First-principles data

MgN6Si3Zn2 [No. 157] by PET-OMAD-S (machine-learned potential) -> GH 91.23 GPa, Young's modulus (Voigt–Reuss–Hill average) 232.7 GPa, maximum zone-centre vibrational frequency of the computational cell 1012 cm-1, ZnSiN2–MgSiN2 mixing energy (P3m1 endmembers as reference) -8.627 meV per atom
HfNbS4 [No. 10] by DFT-LDA -> DOS near EF (about ±0.2 eV) 0.379 states/eV per atom